Calculated properties

tetragonal CrRh2Sn (space group #139) (+1% uniaxial strain along [110]) was studied in HSE03, where its net magnetic moment equals 0.00 μB/atom.
hexagonal CoPd5 (space group #189) (+1.5% biaxial strain in the (10-10) plane) was studied in MS-B86bl, where its net magnetic moment equals 0.67 μB/atom.
Within DFT (r2SCAN), orthorhombic TiVNb2O8 (space group #71) is found to have a net magnetic moment of 0.24 μB/atom.
Within PBEsol+SOC, BaVNiP2 (space group I-4m2) is found to have a net magnetic moment of 0.19 μB/atom.
TaCo (space group Pm-3m) was studied in TPSS (remark: not the ground state), where its net magnetic moment equals 0.89 μB/atom.
tetragonal TiAgCu (space group #107) (on the lattice of ZrAgCu) was studied in DFT (PBEsol), where its net magnetic moment equals 0.15 μB/atom.
Within DFT (PBEsol), tetragonal LaPdMnGe2 (space group #119) (at 20 GPa) is found to have a net magnetic moment of 0.63 μB/atom.
FeNi2MgN (space group P4/mmm) was studied in DFT-LDA, where its net magnetic moment equals 0.26 μB/atom.
When Co2B (I4/mcm) is measured, the saturation moment per atom is 0.507 μB (Al2Cu type, bulk magnetic measurements). Within SCAN, tetragonal dicobalt boride (space group #140) is found to have a net magnetic moment of 0.88 μB/atom.
Mn3CdN (space group Pm-3m) (on the lattice of Mn3ZnN) was studied in DFT-LDA, where its net magnetic moment equals 0.58 μB/atom.
Within DFT-LDA, tetragonal Ba2Cu2CoO2Se2 (space group #139) is found to have a net magnetic moment of 0.25 μB/atom.
tetragonal CoPt2Pd (space group #123) was studied in r²SCAN+SOC, where its net magnetic moment equals 0.74 μB/atom.